Simulation summary

Task: estimate the rev-vdW-DF2 on r2SCAN+rVV10 geometries result for the reaction Si-O + H2O → Si-OH + H-O of one molecule with one Si-O bond in p-OSG (SiCOH) with 2 CH3 per 3 Si (cell composition Si27C18O45H54) (lowest found in a search over such bonds) (remark: the same calculation in r2SCAN+rVV10 missed its lab check on reaction energies; the glass is a bond-switching model).
Answer: reaction energy relative to the gas-phase molecule and the pristine glass (negative = exothermic) -0.37 eV

Q: What does RPBE//rev-vdW-DF2 give for SiClCH3(ads) → CH3(ads) + SiCl(ads) on RhSi(011) with Si termination, MnP structure type, axes b < a < c (remark: not checked against measurements)?
A: The ΔE_rxn (species adsorbed separately) is -0.14 eV.

Q: What does optB88-vdW//rev-vdW-DF2 give for the dissociation of adsorbed COH into adsorbed CO and H on the Al/Co-terminated CoAl(110) surface (remark: not checked against measurements)?
A: The ΔE_rxn (species adsorbed separately) is -1.32 eV.

Task: estimate the optB88-vdW//rev-vdW-DF2 result for CCN(ads) → C2(ads) + N(ads) on the Ir(211) surface (remark: not checked against measurements).
Answer: ΔE_rxn (species adsorbed separately) -0.67 eV

Q: What does r2SCAN+rVV10//rev-vdW-DF2 give for scission of surface-bound W(OH)F4 into surface-bound WF4 and OH on W(110) (remark: this method puts whole depositions too far uphill)?
A: The ΔE_rxn (species adsorbed separately) is -0.57 eV.

Task: estimate the RPBE//rev-vdW-DF2 result for CH2C(CH)O(ads) → CH2C(C)O(ads) + H(ads) on the Ru(0001) surface (remark: not checked against measurements).
Answer: ΔE_rxn (species adsorbed separately) -0.22 eV

Task: estimate the rev-vdW-DF2//r2SCAN+rVV10 result for the reaction O-[C6H11]* + Ru(EtCp)2 → O-Ru(EtCp)* + [C6H11]EtCp (Ru(EtCp)2 = bis(ethylcyclopentadienyl)ruthenium) at a full inhibitor layer of 3-hexyne (bound by hexyne + H* → C6H11*; 2.5 per nm²) on amorphous HfO2 with 6.7 OH per nm² (1.19 nm² cell) (remark: not checked against measurements; one patch of a glass that a learned potential made; the separated products may be too high).
Answer: reaction energy from the separated reactants to the separated products 2.57 eV

Q: What does r2SCAN+rVV10//rev-vdW-DF2 give for SiBrCl* → SiBr* + Cl* on Si-terminated TiSi(210) (b < c < a) (remark: not checked against measurements)?
A: The ΔE_rxn (species adsorbed separately) is 0.04 eV.

Task: estimate the RPBE//rev-vdW-DF2 result for CNHC(ads) → CNC(ads) + H(ads) on the Ni(111) surface (remark: not checked against measurements).
Answer: ΔE_rxn (species adsorbed separately) -0.13 eV

Task: estimate the optB88-vdW//rev-vdW-DF2 result for ScBr* dissociation to Sc* + Br* at the Al/Sc-terminated Al3Sc(111) surface (remark: this method puts whole depositions too far uphill).
Answer: ΔE_rxn (species adsorbed separately) 0.96 eV

Task: estimate the ωB97M-V//r2SCAN+rVV10 result for the reaction O-H* + O-SiHCl2* → (O)2SiHCl* + HCl (later ligand exchange; following O-H* + SiHCl3 → O-SiHCl2* + HCl; the grafted Si is bonded to one O of the surface) on hydroxylated α-Al2O3(0001) with 15.3 bridging OH/nm² (1.37 nm² cell) (remark: not checked against measurements).
Answer: overall reaction energy, products separated 0.59 eV, E_rxn, adsorbed final state, no desorption 0.29 eV and energy needed to release the adsorbed product into the gas phase 0.30 eV

Q: What does HSE06-D3(BJ)//r2SCAN+rVV10 with a CCSD(T) cluster correction give for the etch step (*Si)(*SiH)2SiF + F2(g) → (*Si)(*SiH)SiF2 + *SiHF (F2 breaking the Si-Si chain bond) on (110)-oriented silicon in which every top surface atom carries one H atom (1.25 nm² cell) (remark: not checked against measurements; the molecule's second half may instead land elsewhere or escape)?
A: The energy of reaction (infinitely separated reactants to product) is -7.11 eV.

Q: What does RPBE//rev-vdW-DF2 give for the reaction Al(CH3CH(CH2)CH3)2* + TiBr4* → Al(CH3CH(CH2)CH3)2Br* + TiBr3* on Al-terminated Al3Ti(110) (remark: this method puts whole depositions too far uphill; the program warned about an electronic state)?
A: The ΔE_rxn (species adsorbed separately) is 0.27 eV.

Q: What does RPBE//rev-vdW-DF2 give for the reaction Ru(dmbd)(CO)2* → Ru(dmbd)(CO)* + CO* on Ru/Si-terminated CsCl-type RuSi(110) (dmbd: 2,3-dimethylbutadiene) (remark: this method puts whole depositions too far uphill)?
A: The ΔE_rxn (species adsorbed separately) is -0.71 eV.

Q: What does rev-vdW-DF2 give for dissociation of adsorbed cyclo[C(CH2)CHCHCHCH] into cyclo[C(CH)CHCHCHCH]* and H* on Rh(211) (remark: not checked against measurements)?
A: The ΔE_rxn (species adsorbed separately) is 0.32 eV.

Q: What does rev-vdW-DF2 give for COH* → OH* + C* on Si-terminated IrSi(011) (b < a < c setting) (remark: not checked against measurements)?
A: The ΔE_rxn (species adsorbed separately) is -0.27 eV.

Task: estimate the r2SCAN+rVV10 result for the reaction Si-N + H2O → Si-OH + H-N of one molecule with one Si-N bond in amorphous Si2N2O (at one 1.75 Å bond picked as typical, with the attacked Si bonded to 4 N, and the leaving N to 3 Si at angles of 109° and 121° to the bond) (remark: this method missed its lab check on reaction energies; a learned potential made the glass; the attacked bond doesn't fully break).
Answer: reaction energy relative to the gas-phase molecule and the pristine glass (negative = exothermic) 1.10 eV

Q: What does rev-vdW-DF2 give for the reaction Al(CH3CH(CH2)CH3)I2* → Al(CH3CH(CH2)CH3)I* + I* on Al-terminated θ-CuAl2(001) (remark: this method puts whole depositions too far uphill)?
A: The ΔE_rxn (species adsorbed separately) is 0.08 eV.

Task: estimate the r2SCAN+rVV10 result for the reaction GaMe3 → C3H8Ga* + H* (by C-H scission, with the H going to the surface's N; GaMe3 = trimethylgallium) on TiN(100) (clean surface) (1.16 nm² cell) (remark: not checked against measurements).
Answer: reaction energy to the adsorbed products, relative to the separated reactants -0.26 eV

Q: What does PBE0-D3(BJ) on r2SCAN+rVV10 geometries give for the reaction Si-F + HF → Si-F + HF of one molecule with one Si-F bond in amorphous fluorinated silicon oxide (SiOF) with 7 at.% fluorine (simulation cell Si36F8O68) (lowest found in a search over such bonds) (remark: the same calculation in r2SCAN+rVV10 missed its lab check on reaction energies; the glass is a bond-switching model; an exchange, so it measures only a rearrangement of the glass)?
A: The overall reaction energy from the separated molecule and glass to the reacted glass and gaseous by-product (negative if exothermic) is 0.00 eV.

Task: estimate the rev-vdW-DF2 result for MoO2(HCl)(NH2)_ads → MoO2(NH2)_ads + HCl_ads on Mo2N(001) (β phase, Mo/N surface termination) (remark: this method puts whole depositions too far uphill; a bond is so stretched that an adsorbate may be little more than its pieces).
Answer: ΔE_rxn (species adsorbed separately) -0.14 eV

Task: estimate the rev-vdW-DF2//r2SCAN+rVV10 result for the reaction Ru(tmm)(CO)3 → Ru(tmm)(CO)2* + CO* (Ru(tmm)(CO)3 = tricarbonyl(trimethylenemethane)ruthenium) at a full inhibitor layer of CF3COOH (bound by CF3COOH → C2O2F3* + ½ H2; 6.1 per nm²), less one molecule per cell, on clean (111) surface of copper (1.48 nm² cell) (remark: not checked against measurements; a surface atom is drawn up, over an unknown barrier; the inhibitors move aside, over an unknown barrier).
Answer: reaction energy to the adsorbed products, relative to the separated reactants 0.96 eV

Q: What does optB88-vdW//r2SCAN+rVV10 give for the reaction tBuCOOH → C5H9O* + O* + H* (in which further bonds part too; tBuCOOH = pivalic acid) on clean (110) surface of molybdenum (1.12 nm² cell) (remark: not checked against measurements; other bonds change too)?
A: The reaction energy to the adsorbed products, relative to the separated reactants is -4.30 eV.

Task: estimate the rev-vdW-DF2 result for the reaction N(CH3)2* + N2H4* → HN(CH3)2* + NH2NH* on the Hf/N-terminated HfN(100) surface (remark: not checked against measurements; the program warned about an electronic state).
Answer: ΔE_rxn (species adsorbed separately) -0.27 eV

Q: What does rev-vdW-DF2 give for F atom transfer from adsorbed SiF3 to the Si-terminated (112) surface of tetragonal WSi2, leaving SiF2* (remark: not checked against measurements)?
A: The ΔE_rxn (species adsorbed separately) is -0.06 eV.

Q: What does rev-vdW-DF2//r2SCAN+rVV10 give for the reaction O-[C6H11]* + MoCl5 → O-MoCl4* + [C6H11]Cl at a full inhibitor layer of 3-hexyne (bound by hexyne + H* → C6H11*; 2.7 per nm²) on amorphous TiO2 with 4.1 OH per nm² (1.46 nm² cell) (remark: not checked against measurements; one patch of a glass that a learned potential made)?
A: The reaction energy to the adsorbed products, relative to the separated reactants is -1.26 eV.

Q: What does r2SCAN+rVV10//rev-vdW-DF2 give for the reaction AlH(Me-amd)* → Al(Me-amd)* + H* on Al/Ir-terminated IrAl(110) (Me-amd: N,N'-dimethylacetamidinate) (remark: this method puts whole depositions too far uphill; a bond is so stretched that an adsorbate may be little more than its pieces)?
A: The ΔE_rxn (species adsorbed separately) is 0.00 eV.

Q: What does optB88-vdW//rev-vdW-DF2 give for the reaction SiIN(C(CH3)(NCH3))(CH3)* → Me-amd* + SiI* on Co/Si-terminated CoSi(100) (Me-amd: N,N'-dimethylacetamidinate) (remark: not checked against measurements; an adsorbate has partly split; close to its periodic image, so may depend on the cell's size)?
A: The ΔE_rxn (species adsorbed separately) is -0.51 eV.

Task: estimate the HSE06-D3(BJ)//r2SCAN+rVV10 result for the reaction Mo(C6H6)2 → Mo(C6H6)* + C6H6 on Cu2O(100) model of the Cu native oxide, with 5.6 bridging OH sites per nm² (1.43 nm² cell) (remark: not checked against measurements; a structure isn't fully relaxed).
Answer: ΔEr for non-interacting reactants going to non-interacting products, with the surface annealed 0.24 eV

Task: estimate the RPBE//rev-vdW-DF2 result for the reaction MoH* → Mo* + H* on Si-terminated Mo3Si(110) (remark: this method puts whole depositions too far uphill).
Answer: ΔE_rxn (species adsorbed separately) 0.35 eV

Task: estimate the r2SCAN+rVV10//rev-vdW-DF2 result for the elementary step NH3* + I* → NH2* + HI* on hexagonal MoSi2(10-11) with Si termination (remark: not checked against measurements; the surface itself rearranges).
Answer: ΔE_rxn (species adsorbed separately) 1.09 eV

Task: estimate the optB88-vdW//rev-vdW-DF2 result for AlH3* → AlH2* + H* on the Al-terminated Al3Ta(110) surface (remark: this method puts whole depositions too far uphill).
Answer: ΔE_rxn (species adsorbed separately) 0.72 eV